Computed values

SCAN gives AsSb3Sn4 (Pm-3m) (remark: doubtful: it includes the strain energy of another functional's geometry) a mixing energy relative to SnAs and SnSb in the Fm-3m structure of 29.36 meV per atom.